Within r2SCAN, CdCu<sub>2</sub>S<sub>4</sub>Si in I-42m, no. 121 is found to have a maximum thickness-extensional electromechanical coupling k_t² of 0.9 %, a maximum longitudinal piezoelectric coefficient d<sub>33</sub> of 3.8 pC/N, a largest e<sub>33</sub> over all crystal orientations of 0.32 C/m², a maximum effective transverse piezoelectric coefficient e<sub>31</sub>,f of 0.32 C/m², a g<sub>33</sub>,max of 43.8 mV m/N and a highest thin-film figure of merit for energy harvesting (e31,f²/ε) of 1.2 GPa.
Al<sub>5</sub>Ca<sub>4</sub>FeH<sub>2</sub>O<sub>26</sub>Si<sub>6</sub> in Pm, no. 6 was studied in r2SCAN+U, with HSE06's ε∞, where its maximum thickness-extensional electromechanical coupling k_t² equals 0.3 %, its g<sub>33</sub>,max equals 21.9 mV m/N, its highest thin-film figure of merit for energy harvesting (e31,f²/ε) equals 0.9 GPa and its maximum thickness-shear electromechanical coupling coefficient k² equals 1.0 %.
Within r2SCAN, with HSE06's ε∞, BaCrTeO6 in C2 is found to have a maximum thickness-extensional electromechanical coupling k_t² of 1.6 %, a g<sub>33</sub>,max of 108.4 mV m/N, a highest thin-film figure of merit for energy harvesting (e31,f²/ε) of 6.2 GPa and a maximum thickness-shear electromechanical coupling coefficient k² of 11.3 %.
rubidium sodium chromium oxide (RbNa<sub>2</sub>CrO<sub>4</sub>) in P2<sub>1</sub>/m, no. 11 was studied in a symmetry test for piezoelectricity, where its maximum thickness-extensional electromechanical coupling k_t² equals 0.0 %, its maximum longitudinal piezoelectric coefficient d<sub>33</sub> equals 0.0 pC/N, its abs(d<sub>33</sub>) equals 0.0 pC/N, its largest e<sub>33</sub> over all crystal orientations equals 0.00 C/m², its maximum effective transverse piezoelectric coefficient e<sub>31</sub>,f equals 0.00 C/m² and its g<sub>33</sub>,max equals 0.0 mV m/N.
MgNiO<sub>7</sub>P<sub>2</sub> in C2, no. 5 was studied in r2SCAN+U, with HSE06's ε∞, where its maximum thickness-extensional electromechanical coupling k_t² equals 0.3 %, its g<sub>33</sub>,max equals 33.4 mV m/N, its highest thin-film figure of merit for energy harvesting (e31,f²/ε) equals 2.9 GPa and its maximum thickness-shear electromechanical coupling coefficient k² equals 2.2 %.
Within r2SCAN, lanthanum bismuth oxide (LaBiO<sub>3</sub>) in R3c, no. 161 is found to have a maximum thickness-extensional electromechanical coupling k_t² of 31.17 %, a maximum longitudinal piezoelectric coefficient d<sub>33</sub> of 84.4 pC/N, a largest e<sub>33</sub> over all crystal orientations of 2.54 C/m², a maximum effective transverse piezoelectric coefficient e<sub>31</sub>,f of 3.03 C/m², a g<sub>33</sub>,max of 186.2 mV m/N and a highest thin-film figure of merit for energy harvesting (e31,f²/ε) of 30.7 GPa.
Within r2SCAN, AlCNSi in Pmn2<sub>1</sub>, no. 31 is found to have a maximum thickness-extensional electromechanical coupling k_t² of 1.7 %, a maximum longitudinal piezoelectric coefficient d<sub>33</sub> of 2.1 pC/N, a largest e<sub>33</sub> over all crystal orientations of 0.86 C/m², a maximum effective transverse piezoelectric coefficient e<sub>31</sub>,f of 0.60 C/m², a g<sub>33</sub>,max of 22.5 mV m/N and a highest thin-film figure of merit for energy harvesting (e31,f²/ε) of 4.0 GPa.
ordered Mg<sub>0.4</sub>Zn<sub>0.6</sub>Se<sub>0.2</sub>S<sub>0.8</sub> in Cmc2<sub>1</sub>, no. 36 was studied in r2SCAN, where its maximum thickness-extensional electromechanical coupling k_t² equals 1.2 %, its maximum longitudinal piezoelectric coefficient d<sub>33</sub> equals 4.5 pC/N, its largest e<sub>33</sub> over all crystal orientations equals 0.32 C/m², its maximum effective transverse piezoelectric coefficient e<sub>31</sub>,f equals 0.31 C/m², its g<sub>33</sub>,max equals 60.5 mV m/N and its highest thin-film figure of merit for energy harvesting (e31,f²/ε) equals 1.3 GPa.
Within r2SCAN, Cu3PSe2S2 in Pmn21 is found to have a maximum thickness-extensional electromechanical coupling k_t² of 0.3 %, a maximum longitudinal piezoelectric coefficient d<sub>33</sub> of 1.8 pC/N, a largest e<sub>33</sub> over all crystal orientations of 0.21 C/m², a maximum effective transverse piezoelectric coefficient e<sub>31</sub>,f of 0.14 C/m², a g<sub>33</sub>,max of 16.8 mV m/N and a highest thin-film figure of merit for energy harvesting (e31,f²/ε) of 0.2 GPa.
Within r2SCAN, magnesium sulfide (MgS) in F-43m, no. 216 is found to have a maximum thickness-extensional electromechanical coupling k_t² of 2.1 %, a maximum longitudinal piezoelectric coefficient d<sub>33</sub> of 5.4 pC/N, a largest e<sub>33</sub> over all crystal orientations of 0.35 C/m², a maximum effective transverse piezoelectric coefficient e<sub>31</sub>,f of 0.31 C/m², a g<sub>33</sub>,max of 93.4 mV m/N and a highest thin-film figure of merit for energy harvesting (e31,f²/ε) of 1.6 GPa.
wurtzite-stannite Ag<sub>2</sub>GeS<sub>4</sub>Zn was studied in r2SCAN, where its maximum thickness-extensional electromechanical coupling k_t² equals 1.0 %, its maximum longitudinal piezoelectric coefficient d<sub>33</sub> equals 6.3 pC/N, its largest e<sub>33</sub> over all crystal orientations equals 0.31 C/m², its maximum effective transverse piezoelectric coefficient e<sub>31</sub>,f equals 0.38 C/m², its g<sub>33</sub>,max equals 79.3 mV m/N and its highest thin-film figure of merit for energy harvesting (e31,f²/ε) equals 1.9 GPa.
Within r2SCAN+rVV10, Cs2Te3 in Cmc21 is found to have a maximum thickness-extensional electromechanical coupling k_t² of 7.7 %, a maximum longitudinal piezoelectric coefficient d<sub>33</sub> of 20.1 pC/N, a largest e<sub>33</sub> over all crystal orientations of 0.50 C/m², a maximum effective transverse piezoelectric coefficient e<sub>31</sub>,f of 0.25 C/m², a g<sub>33</sub>,max of 165.0 mV m/N and a highest thin-film figure of merit for energy harvesting (e31,f²/ε) of 0.7 GPa.
B<sub>36</sub>CCa<sub>3</sub>Ge<sub>9</sub> in R3m, no. 160 was studied in r2SCAN, where its maximum thickness-extensional electromechanical coupling k_t² equals 0.0 %, its maximum longitudinal piezoelectric coefficient d<sub>33</sub> equals 0.0 pC/N, its largest e<sub>33</sub> over all crystal orientations equals 0.01 C/m², its maximum effective transverse piezoelectric coefficient e<sub>31</sub>,f equals 0.00 C/m², its g<sub>33</sub>,max equals 0.3 mV m/N and its highest thin-film figure of merit for energy harvesting (e31,f²/ε) equals 0.0 GPa.
Within r2SCAN, calcium zinc oxide (Ca<sub>4</sub>ZnO<sub>5</sub>) in I4, no. 79 is found to have a maximum thickness-extensional electromechanical coupling k_t² of 6.1 %, a maximum longitudinal piezoelectric coefficient d<sub>33</sub> of 7.7 pC/N, a largest e<sub>33</sub> over all crystal orientations of 1.27 C/m², a maximum effective transverse piezoelectric coefficient e<sub>31</sub>,f of 0.39 C/m², a g<sub>33</sub>,max of 54.6 mV m/N and a highest thin-film figure of merit for energy harvesting (e31,f²/ε) of 1.1 GPa.
calcium telluride (CaTe) in F-43m, no. 216 was studied in r2SCAN+rVV10, where its maximum thickness-extensional electromechanical coupling k_t² equals 3.6 %, its maximum longitudinal piezoelectric coefficient d<sub>33</sub> equals 21.52 pC/N, its largest e<sub>33</sub> over all crystal orientations equals 0.27 C/m², its maximum effective transverse piezoelectric coefficient e<sub>31</sub>,f equals 0.31 C/m², its g<sub>33</sub>,max equals 348.2 mV m/N and its highest thin-film figure of merit for energy harvesting (e31,f²/ε) equals 1.8 GPa.
Within r2SCAN+rVV10, magnesium mercury sulfide (Mg<sub>2</sub>HgS<sub>3</sub>) in Fdd2, no. 43 is found to have a maximum thickness-extensional electromechanical coupling k_t² of 2.7 %, a maximum longitudinal piezoelectric coefficient d<sub>33</sub> of 8.6 pC/N, a largest e<sub>33</sub> over all crystal orientations of 0.47 C/m², a maximum effective transverse piezoelectric coefficient e<sub>31</sub>,f of 0.44 C/m², a g<sub>33</sub>,max of 99.3 mV m/N and a highest thin-film figure of merit for energy harvesting (e31,f²/ε) of 2.3 GPa.